r²SCAN run on Ga4AlSb5 in Imm2, +6.75% shear strain between [001] and [010] finished: mean nearest-neighbour (NN) spacing = 2.625 angstrom, minimum distance from Sb to its nearest neighbors = 2.619 angstrom, maximum first-shell bond length around antimony = 2.714 angstrom
r²SCAN run on ZnPt₂Si₂ in C2/m, no. 12, same cell size and shape as MgPt₂Si₂ finished: mean nearest-neighbour (NN) spacing = 2.501 angstrom, Zn-site bond length averaged over the 18 nearest neighbours = 3.223 angstrom